{"compound": "Al3AuY4", "space_group": "P4/mmm", "system": "(1 1 0)-oriented surface, 10.1-Å-thick slab", "method": "r2SCAN", "workfunction [eV]": 3.42}
{"compound": "AuSc", "system": "(110) film, ~14 Å thick, outermost Sc replaced by Ti", "method": "optB88-vdW", "workfunction [eV]": 3.93}
{"compound": "GaIr2Ti8", "space_group": "C2/m", "system": "(1 0 0)-oriented surface, 11.3-Å-thick slab", "method": "HSE06", "workfunction [eV]": 3.88}
{"compound": "Nb4TiC4", "space_group": "I4/m", "system": "(0 0 1)-oriented surface, 4.4-Å-thick slab", "method": "r2SCAN", "remark": "doubtful", "workfunction [eV]": 3.35}